Computed values

DFT (PBE) run on In2GaAlP4 (R3m), +2.4% [11-20] uniaxial strain, lateral dimensions fixed finished: nearest-neighbor distance averaged over all atoms = 2.440 Å, minimum first-shell distance around In = 2.537 Å, longest In–neighbour distance in the first coordination sphere = 2.594 Å
r2SCAN meta-GGA run on hexagonal WC (P-6m2), +1.2% shear deformation between [1-100] and [11-20] finished: nearest-neighbor distance averaged over all atoms = 2.195 Å, minimum first-shell distance around W = 2.195 Å, longest W–neighbour distance in the first coordination sphere = 2.204 Å